Computed values

Compound  Case  Theory  Remark  Lowest defect formation energy over all sites, charge state +1 [eV]  Defect formation energy at the lowest-energy site (q = -1, only the hydride counted for q = -1) [eV]  Lowest formation energy over all sites for a hydroxyl next to two trapped electrons at charge -1 [eV]
H interstitial in amorphous InGaZnO4 (cooling rate 270 K/ps)  168-atom supercell, sample 1, E_F at the CBM, referenced to ½H2  r2SCAN  a learned potential made the glass; not checked against measurements  -1.15  0.62  0.33